DFT results

With r2SCAN+D3(BJ), we obtain for BiLi2RbBr3Cl3 in No. 1 (+1% isotropic strain within the (100) plane) an ε∞ (isotropic average) of 2.902 and an orientationally averaged refractive index in the long-wavelength limit of 1.704.
Calculations on the lithium gold hydride LiAuH2 in No. 166 with MACE-MPA-0 (machine-learned potential) yield an elastic stiffness constant C44 of 20.38 GPa, a Poisson's ratio (Hill) of 0.248, a longitudinal acoustic velocity (polycrystalline average) of 2.607 km s⁻¹, an aggregate shear-wave velocity VS of 1.509 km s⁻¹ and a θD from the mean sound velocity of 222.9 K.